Task: estimate the r2SCAN meta-GGA result for the Hf-Zr compound Hf2Zr in Cmcm.
Answer: states at the Fermi level 0.64 per eV per atom

Task: estimate the r2SCAN meta-GGA result for CaBe13 in Fm-3c.
Answer: states at the Fermi level 0.10 per eV per atom